DFT results

Calculations on Y5Hg3 in P63/mcm with r2SCAN+rVV10 (remark: the magnetic order is undecided) yield a largest atomic moment of 0.09 μB, a magnetisation of 0.05 T, a size of the spin polarisation at Fermi level of 15 % and a lead of parallel spins over the best other order of 1 meV per magnetic atom.
With DFT (r2SCAN), we obtain for Mg4PdGa3 in Pmm2 an energy of formation of -0.31 eV per atom.
Calculations on YRuSi in P4/nmm with DFT (r2SCAN) yield a volume of 19.2 Å³ per atom.
With r2SCAN+rVV10, we obtain for a v_Cd (q = 0) center in Cd5OS4 in I-4m2 (under cadmium-rich conditions) a defect formation energy of 3.92 eV.